Simulation summary

Compound & Case & Method & Ground-state Bader charge of Cu [e] & Final-state partial charge on Cu from Bader analysis, including the charge of the core hole [e] \\
\hline
clean Cu(111) surface & surface Cu atom (bonded to 9 Cu, and to N of the adsorbate; 0.2 Å above the adsorbate-free surface's top heavy atom) beside intact adsorbed BuNH2, adsorbed at an areal density of 1.14/nm² & r2SCAN on r2SCAN+rVV10 geometries & 0.16 & 0.66 \\